Calculated properties

Compound, Symmetry, Theory, Result
tetragonal Ga5CoDy, P4/mmm, r²SCAN, resistivity ρ at 300 K 13.9 micro-ohm cm
trigonal Cd4MgGe2Te4Se3, P3m1, r²SCAN, V/N 29.9 Å³/atom